First-principles data

| formula | space group | case | method | remark | result |
|---|---|---|---|---|---|
| Ca-Zn-Ga-Sn compound Ca2Zn3Ga4Sn | #115 | neutral Sn antisite on the Ca site, 30-site supercell | DFT-r2SCAN | - | N(E) within ~0.4 eV of E_F 0.236 states/eV per atom |
| Ni2InSn3 | Pn-3m | - | DFT-HSE06 | doubtful | ΔH_mix relative to NiSn2 (Fm-3m) and NiIn2 (Fm-3m) -37.98 meV atom⁻¹ |
| SrCuSb | P4/nmm | - | DFT-HSE06 | - | N(E) within ~0.4 eV of E_F 0.064 states/eV per atom |
| Ni-Au compound NiAu8 | #139 | (001)-oriented surface, 6.0 Å thick film | DFT-PBEsol | - | average distance from each atom to its closest neighbor 2.769 Å; slab thickness between the outermost nuclei 4.020 Å; shortest nearest-neighbor distance 2.628 Å |
| Ba5SrPd4Cd4 | C2/m | - | DFT-PBEsol | doubtful: it relaxed to a cell whose proportions differ from the given one's by over 8% | ΔH_mix relative to Ba3Pd2Cd2 (Immm) and Sr3Pd2Cd2 (Immm) 3.140 meV atom⁻¹ |
| iron gallium germanide (Fe6GaGe) | #187 | neutral N interstitial defect, 24-site supercell | MS2 | - | N(E) within ~0.4 eV of E_F 0.601 states/eV per atom; spin polarization P close to the Fermi level -13.81 %; net spin magnetization integrated over the cell 39.63 μ_B; largest local spin magnetic moment μ_spin 2.429 μ_B |
| SnZnSeTe | - | neutral Zn-site vacancy in a sheet, vs. pure elements, 36 atoms/cell | SOGGA | doubtful: it includes the strain energy of another functional's geometry | E_f 1.5 eV |
| zirconium titanium selenide (ZrTiSe4) | #10 | Ta on the Zr site, substituted fraction x = 1/4 | r²SCAN+D3(BJ)-ATM | - | substitution energy E_sub 1.9 eV |
| ScHfSb | P4/nmm | neutral Sb-on-Sc antisite, 24-atom cell, from the pure elements | PET-OMat-S (machine-learned potential) | - | E_f 2.4 eV |
| Y-Pd-Au compound YPd3Au4 | #71 | (100)-oriented surface, 9.9 Å thick film | GAM | - | WF 4.3 eV |
| magnesium indium bromide (MgInBr3) | #62 | (010)-oriented surface, 7.8 Å thick film | HSEsol | - | theoretical min. direct gap 4.026 eV |
| cobalt rhodium fluoride (CoRhF6) | #148 | (11-20)-oriented surface, 12.4 Å thick film | DFT-PBEsol | - | total magnetic moment per atom 0.5 μB/atom |